Calculated properties

Compound; Space group; System; Theory; Remark; Result
aqueous cleavage of the Si-O bond of Si-OH at a corner of the cube Si8O12, whose other corners bear H (a cluster model of SiO2) by H3PO4; -; with 3 extra explicit water molecules and 1 M etchant, via an associative route; ωB97M-V/SMD//B3LYP-D4; "this method missed its lab check; a structure keeps a stray imaginary mode; the vibrations don't confirm a saddle"; electronic energy of TS2 (3 H transfers) relative to the separated reactants 8.8 kJ mol⁻¹
pristine Au(111); -; ordered monolayer of the thiol C6H5F9S (R-SH → RS* + ½ H2, R = 1H,1H,2H,2H-perfluorohexyl), molecular coverage 3.43 nm⁻², 1 per periodic cell; BEEF-vdW on rev-vdW-DF2 geometries; "not checked against measurements; without the metal adatoms that real thiolates bind; without the herringbone reconstruction"; SAM formation energy per molecule vs the unfunctionalized surface and gas-phase precursor (negative if exothermic) -0.62 eV
hafnium zirconium oxide (HfZrO4); Pc, No. 7; substitutional N on the O site complexed with substitutional N on the O site, polar orthorhombic phase, Hf and Zr in alternate (001) planes, charge +3, spin 1/2, on the O site with 2 Hf and 1 Zr at a mean 2.11 Å and the O site with 2 Hf and 2 Zr at a mean 2.19 Å, about C1 symmetry, nucleus: Zr with 5 O at 1.97 to 2.20 Å and 2 N at 2.26 to 2.42 Å, 2.42 Å from the atom with the most spin; HSE06; "the isotropic part is numerically unsure by about 3 MHz; the isotropic part lacks core polarization"; isotropic ⁹¹Zr HFCC 18.7 MHz
Ge–H bond of the SiGe model cluster GeH2(SiH3)–H oxidized by aqueous H2O2 in the presence of HCl; -; concerted oxidation pathway, 3 extra explicit waters, 1 mol L⁻¹ pre-associated etchant; LC-ωPBE-D3(BJ)/SMD//B3LYP-D4; "this method missed its lab check; B3LYP-D4 and ωB97M-V disagree, so the saddle may be misplaced; ωB97M-V's barriers for Ge and SiGe are far above those from measured etch rates"; "Gibbs free energy barrier at 25 °C (largest rise from the reactants or any preceding minimum) 149.8 kJ mol⁻¹; log10 of the reaction rate per bond in 1/s from the Eyring equation at 25 °C with the preassociated etchant complex at 1 M -13.5"